Computed values

formula & symmetry & system & method & net magnetic moment [μB/atom] \\
\hline
LaFeF$_6$ & Fm$\bar{3}$m, no. 225 & +1.6% (110) biaxial strain, out-of-plane dimension fixed & DFT-HSE06 & 0.62 \\
TiVS$_2$Te$_2$ & P$\bar{6}$m2, no. 187 & at the lattice parameters of TiMoS$_2$Te$_2$ & SCAN & 0.22 \\
TiAg3 & P63/mmc & +2% biaxial strain in the (0001) plane & r2SCAN-L & 0.39 \\
Co$_4$GaAlSn$_2$ & Pmmm, no. 47 & - & BLYP & 0.32 \\